DFT results

Crystal; Space group; Functional; Result
NiBiO3; R-3, #148; r2SCAN+U; states at Fermi level with spin-orbit coupling 0.26 per eV per atom
Al3Pt12Cr; P4/mmm, #123; r2SCAN; "states at Fermi level with spin-orbit coupling 0.82 per eV per atom; cohesive energy with spin-orbit coupling 5.35 eV/atom"
alpha-BiLi; -; r2SCAN; states at Fermi level with spin-orbit coupling 0.33 per eV per atom
Ir4NiCo; Cmc2_1, #36; r2SCAN; "states at Fermi level with spin-orbit coupling 1.10 per eV per atom; cohesive energy with spin-orbit coupling 5.76 eV/atom"
Pd5Sb2Se2; C2/m, #12; r2SCAN; states at Fermi level with spin-orbit coupling 0.43 per eV per atom
Ni2BaSb2; C2/m, #12; r2SCAN; states at Fermi level with spin-orbit coupling 0.65 per eV per atom
Pd4Ca3Sb4; Immm, #71; r2SCAN; states at Fermi level with spin-orbit coupling 0.37 per eV per atom
Ag2PtCa3; Cmmm, #65; r2SCAN; states at Fermi level with spin-orbit coupling 0.60 per eV per atom
PtPd3La2Si4; P-4m2, #115; r2SCAN; states at Fermi level with spin-orbit coupling 0.50 per eV per atom
AuCuIrMg3Y3; P-6, #174; r2SCAN; states at Fermi level with spin-orbit coupling 0.81 per eV per atom
Zn5PtMg6; P2/m, #10; r2SCAN; "states at Fermi level with spin-orbit coupling 0.27 per eV per atom; cohesive energy with spin-orbit coupling 2.13 eV/atom"
GaAuTa4C2; P-6m2, #187; r2SCAN; states at Fermi level with spin-orbit coupling 0.35 per eV per atom
Sn2Pd2ScLa; P-3m1, #164; r2SCAN; states at Fermi level with spin-orbit coupling 0.35 per eV per atom
SnCuAgF6; P-31c, #163; r2SCAN; states at Fermi level with spin-orbit coupling 0.30 per eV per atom
Au9Pt4Sc11; Cmmm, #65; r2SCAN; states at Fermi level with spin-orbit coupling 0.61 per eV per atom
HgAgTlF6; P4_2nm, #102; r2SCAN; states at Fermi level with spin-orbit coupling 0.11 per eV per atom
SnGaPtCa; Cmc2_1, #36; r2SCAN; states at Fermi level with spin-orbit coupling 0.27 per eV per atom
ZrHfS3; C2/m, #12; r2SCAN; "states at Fermi level with spin-orbit coupling 0.44 per eV per atom; cohesive energy with spin-orbit coupling 5.90 eV/atom"
V2CuSn; P4/mmm; r2SCAN; states at Fermi level with spin-orbit coupling 0.39 per eV per atom
Sn3Pd2Y3; Cmcm, #63; r2SCAN; states at Fermi level with spin-orbit coupling 0.31 per eV per atom
AuCuBaGe2; I-4m2, #119; r2SCAN; states at Fermi level with spin-orbit coupling 0.35 per eV per atom
La2MnIr3Sb4; P-4m2; r2SCAN; states at Fermi level with spin-orbit coupling 0.43 per eV per atom
V5W2Fe; I4/mmm; r2SCAN; "states at Fermi level with spin-orbit coupling 0.70 per eV per atom; cohesive energy with spin-orbit coupling 5.41 eV/atom"
Pt8PdW2; C2/m, #12; r2SCAN; states at Fermi level with spin-orbit coupling 0.78 per eV per atom
UEu3S6; R-3, #148; r2SCAN+rVV10; states at Fermi level with spin-orbit coupling 1.50 per eV per atom
FeMnW; Imma, #74; r2SCAN; "states at Fermi level with spin-orbit coupling 0.85 per eV per atom; cohesive energy with spin-orbit coupling 5.00 eV/atom"
Mn4BaSb12; Im-3, #204; r2SCAN+rVV10; states at Fermi level with spin-orbit coupling 0.49 per eV per atom
Ir2SmSi2; P4/nmm, #129; r2SCAN; states at Fermi level with spin-orbit coupling 0.45 per eV per atom
HfRhGa4; Cmcm; r2SCAN; states at Fermi level with spin-orbit coupling 0.28 per eV per atom
Be2Ir; Cmcm, #63; r2SCAN; "states at Fermi level with spin-orbit coupling 0.19 per eV per atom; cohesive energy with spin-orbit coupling 5.26 eV/atom"
MgNiIrSn; I-4m2; r2SCAN; states at Fermi level with spin-orbit coupling 0.35 per eV per atom
UAgTlTe3; Cmcm, #63; r2SCAN+rVV10; states at Fermi level with spin-orbit coupling 0.39 per eV per atom